* GaNaNi2O6 (010) (space group Pmm2), non-spin-polarized: r²SCAN+U+rVV10 IP 6.57 eV
* ordered CsIn0.5Ga0.5F3 (space group R3): r²SCAN+rVV10 formation energy from the elements -2.81 eV per atom
* Sr2Ta2O7 (strontium pyrotantalate) (space group Fd-3m): r2SCAN meta-GGA G-modulus 105 GPa, Young's modulus E 260 GPa
* LiY2SbO6 (space group R3): r2SCAN meta-GGA cell volume per atom 12.8 Å³/atom
* Ba2HgTe2 (space group P4/nmm): r²SCAN+rVV10 formation energy from the elements -1.62 eV per atom
* CuInI2 (space group I-42d): HSE06+D3 theoretical energy gap 1.90 eV
* CaO6V3 (space group C2/m): HSE06 hybrid DFT theoretical energy gap 1.68 eV
* AsO5Sb (space group P212121): r²SCAN+rVV10 formation energy from the elements -1.43 eV per atom
* Ge2NdY (space group Pmn21): r2SCAN meta-GGA mean energy for a set of vacant lattice sites 1.93 eV
* BPt2 (0001) (space group P-3m1): r²SCAN+rVV10 surface energy 1.90 J/m2
* EuNi2As2 (space group P4/nmm), (100) surface: r2SCAN meta-GGA work function φ 3.96 eV
* NaLaS2 (sodium lanthanum sulfide) (space group R-3m): r2SCAN meta-GGA cell volume per atom 25.6 Å³/atom
* Ir8PbW (space group I4/mmm): r2SCAN meta-GGA theoretical density 19.28 g/cm³, formation energy with respect to competing phases 46 meV/atom, cohesive energy 6.88 eV per atom, density of states at the Fermi level 0.64 per eV per atom
* Ge6Sn (10-10) (space group R-3): r²SCAN+rVV10 work function φ 4.55 eV
* Hf6In3N4 (0001) (space group R3m): r2SCAN meta-GGA surface energy 0.43 J/m2
* BaCu4O8SrY (space group Amm2): r2SCAN meta-GGA net spin moment 0.00 Bohr magnetons per atom
* O12TaV3Zn2 (space group P1): r2SCAN meta-GGA net spin moment 0.00 Bohr magnetons per atom
* CsLaO12Si2Te2 (space group P-3): GGA-PBEsol theoretical density 5.02 g/cm³, formation energy with respect to competing phases 11 meV/atom
* BaHfZr5Pb (space group Cmcm): r2SCAN meta-GGA net spin moment 0.00 Bohr magnetons per atom
* NH4InSeS (space group I212121): G0W0@r²SCAN (with r²SCAN's spin-orbit coupling added) theoretical minimum direct band gap (G0W0+SOC) 3.18 eV, smallest vertical gap minus band gap by single-shot GW including spin-orbit effects 0.00 eV
* Cl8CuNa7 (space group Fm-3m): the study of doping limits (r²SCAN+rVV10, against HSE06's band edges) n-type dopability limit below the conduction-band minimum (CBM) 3.66 eV
* FrO2Sc (space group P4/nmm): HSE06 hybrid DFT theoretical direct band gap 4.61 eV
* Mo11N16 (space group R-3m): r2SCAN meta-GGA formation energy from the elements -0.47 eV per atom
* Br4Cd3I4Sn2Te (space group P-3m1), H_i defect: r²SCAN+rVV10, against HSE06's band edges H⁺ interstitial formation energy at the valence band edge 1.18 eV
* B3W2Zr (041) (space group Cmcm): r2SCAN meta-GGA surface energy 3.05 J/m2
* Li2NiSb2Zn (space group F-43m): r2SCAN meta-GGA cell volume per atom 18.4 Å³/atom
* BrCl2In (111) (space group Fddd), against: GaN: r²SCAN+rVV10 E_vac − E_VBM (semilocal DFT) 8.29 eV, electron affinity at the semilocal level 4.76 eV
* Al4F15Pd (space group P-1): r2SCAN meta-GGA theoretical energy gap 0.97 eV
* Al3Zn (311) (space group Pm-3m): r2SCAN meta-GGA surface energy 1.02 J/m2
* B6Hf2Rb (100) (space group Pbcm): r2SCAN meta-GGA work function φ 2.35 eV
* AlFH3NO6P2 (space group P3): r2SCAN meta-GGA theoretical density 2.62 g/cm³, formation energy with respect to competing phases 9 meV/atom, cohesive energy 4.93 eV per atom
* Cu3Se2 (space group Imma), (101) surface: r2SCAN meta-GGA surface energy 0.41 J/m2